Simulation summary

At the SG4 level, a tungsten substitutional on tantalum (WTa) in monoclinic Ta2Nb4Si5 (C2/c, #15) (1 of 8 replaced) shows an electronic density of states near the Fermi level (within about 0.4 eV) of 0.525 states/eV per atom. According to TASK, a sheet of NiO2 (R-3m) (2 layers) has a hole effective mass (harmonic mean over directions) of 3.492 mₑ. At the DFT-HSE06 level, rhombohedral Hf2CSe (R3m, #160) shows a theoretical bandgap of 0.00 eV. According to PET-OMat-S (machine-learned potential), a neutral indium interstitial (In_i) in tetragonal Ca2AgIn5 (I4/mmm, #139) (32-atom simulation cell, with respect to the elemental phases) has a ΔEf of -0.49 eV. According to DFT-r2SCAN, a (001)-oriented surface of monoclinic K2TeBr4I2 (C2/m, #12) (19.3 Å slab) has a theoretical bandgap of 2.14 eV. According to DFT-PBEsol, a tantalum substitutional on molybdenum (TaMo) in Chevrel-phase NpMo6Se8 (1 of 12 replaced) has a net μ_spin per cell of 7.225 μ_B, a largest atomic spin magnetic moment of 3.525 μ_B, an electronic density of states near the Fermi level (within about 0.4 eV) of 0.683 states/eV per atom and a spin polarization P close to the Fermi level of 54.53 %. At the DFT-r2SCAN level, trigonal SrRuIrO6 (P312, #149) (remark: doubtful) shows an a of 5.259 Å and a lattice parameter c of 5.210 Å. According to DFT-PBEsol, tetragonal SrHN (I4mm, #107) has a hole effective mass (harmonic mean over directions) of 0.802 mₑ, a G_Hill of 25.01 GPa, an E_VRH of 66.12 GPa, a single-crystal elastic constant C11 of 132.3 GPa and a single-crystal elastic constant C12 of 27.65 GPa. At the DFT (LDA) level, the (001) surface of IrPt8 (I4/mmm) (3.9 Å film) shows an electronic density of states near the Fermi level (within about 0.2 eV) of 1.504 states/eV per atom. According to BLYP, rhombohedral CaMgAu2 (R-3m, #166) has an electronic density of states near the Fermi level (within about 0.2 eV) of 0.453 states/eV per atom and an average Fermi velocity of 7.556 10⁵ m/s. At the vdW-DF2 level, tetragonal BaHCl (P4/nmm, #129) shows a G_Hill of 18.08 GPa, an E_VRH of 46.15 GPa, a single-crystal elastic constant C11 of 61.68 GPa, a single-crystal elastic constant C12 of 19.94 GPa, a single-crystal elastic constant C13 of 24.70 GPa and a single-crystal elastic constant C33 of 48.63 GPa. At the DFT-HSE06 level, a (010)-oriented surface of orthorhombic ScWO4 (Cmmm, #65) (13.9 Å slab) shows a work function φ of 4.37 eV. At the DFT-HSE06 level, a neutral phosphorus-site vacancy (VP) (site 2 of 6) in monoclinic In3GaAl2P6 (Cm, #8) (36-atom simulation cell, with respect to the elemental phases) (remark: doubtful: it includes the strain energy of another functional's geometry) shows a ΔEf of 3.66 eV. At the SOGGA level, the (100) surface of Ti2IrGe2 (P4/mnc) (12.8 Å film) shows an electronic density of states near the Fermi level (within about 0.2 eV) of 0.639 states/eV per atom. According to DFT-r2SCAN, tetragonal HfCo2Ga5 (I4/mmm, #139) has a mean atomic volume of 14.2 A^3/atom. According to DFT-PBEsol, a (11-20)-oriented surface of hexagonal Mg2RuSn (P63/mmc, #194) (9.1 Å slab) has a work function φ of 4.16 eV.